compound, symmetry, theory, result
Re-Mn-Ru compound Re3MnRu, "C2/m, monoclinic", r2SCAN, volume per atom 14.2 Å³/atom
CaMg2As2 (calcium magnesium arsenide), "P-3m1, trigonal", r²SCAN+rVV10, heat of formation -1.14 eV/atom